First-principles data

According to r2SCAN+U, BaNp2F11 [Ima2] has a net magnetization of 0.36 Bohr magnetons per atom.

At the r2SCAN+U level, K5PuF9 [No. 36] shows a net magnetization of 0.27 Bohr magnetons per atom.